* polar orthorhombic (Pca21) HfO2 with La on 6.25% of the cation sites and Ta on 6.25% of the cation sites, clamped to the polar phase's (001) plane at -2% biaxial strain, in its own lowest orientation, one quasi-random Hf28La2Ta2O64 cell: r²SCAN+rVV10 mean Bader charge of La 2.14 e, mean Bader charge of Hf 2.73 e, mean Bader charge of Ta 3.03 e, mean Bader charge of O -1.35 e
* antipolar orthorhombic Hf0.5Zr0.5O2 (Pbca) with 3.12 cat.% La, 3.12 cat.% Gd and charge-compensating oxygen vacancies (1.56% of O sites), stress-free, one quasi-random Hf15Zr15LaGdO63 cell: r²SCAN+rVV10 mean Bader charge of La 2.12 e, mean Bader charge of Hf 2.72 e, mean Bader charge of Zr 2.69 e, mean Bader charge of Gd 2.21 e, mean Bader charge of O -1.36 e
* lanthanum-doped HfO2 in the polar Pca2_1 phase, La on 6.25% of cation sites with compensating V_O on 1.56% of O sites, (111) film at +3% biaxial strain, one quasi-random Hf30La2O63 cell: r²SCAN+rVV10 mean Bader charge of La 2.15 e, mean Bader charge of Hf 2.73 e, mean Bader charge of O -1.37 e